Task: estimate the r²SCAN+rVV10 result for C18H11ClN2S in P-1, triclinic.
Answer: dNN(C–H) 1.08 Å, dNN(C–N) 1.16 Å, shortest C–C distance 1.39 Å, dNN(C–Cl) 1.74 Å and dNN(C–S) 1.76 Å

Task: estimate the r²SCAN+rVV10 result for Ba3SnN in Pm-3m.
Answer: interband part of Im ε(ω) at a photon energy of 3 eV 8.0 and interband part of Im ε(ω) at a photon energy of 5 eV 5.7